First-principles data

compound; case; functional; remark; result
PH3 adsorbed on bare α-quartz SiO2(0001), closed by siloxane bridges; coverage 0.70 per nm², intact; ωB97M-V//r2SCAN+rVV10; not checked against measurements; E_slab+ads − E_slab − E_ads,free -0.18 eV
SiH2F2/C54-TiSi2(131) (Si/Ti-terminated, axis convention a < b < c); -; r2SCAN+rVV10//rev-vdW-DF2; "the same calculation in rev-vdW-DF2 missed its lab check; some starts fell apart, so it may be short-lived"; "chemisorption or physisorption energy (negative if bound) -1.39 eV; E_f [HF(g)/SiH4(g)/H2(g) reference] -3.99 eV"
CH4 adsorbed on Si-terminated tetragonal MoSi2(112) precovered with 14.5 O per nm²; 1.24 nm² cell; RPBE//rev-vdW-DF2; "the same calculation in rev-vdW-DF2 missed its lab check on clean surfaces; the surface itself rearranges; the layer has a lower arrangement that the search missed; may include a further rebuilding of the surface"; "chemisorption or physisorption energy (negative if bound) 0.10 eV; ΔE_ads relative to the clean surface (positive = weaker adsorption) 0.04 eV"
SiH4 adsorbed on chlorinated α-Al2O3(0001), with 5.1 terminal Cl and 5.1 bridging OH per nm²; associative (non-dissociative) adsorption at 0.73 nm⁻²; ωB97M-V//r2SCAN+rVV10; not checked against measurements; E_slab+ads − E_slab − E_ads,free -0.25 eV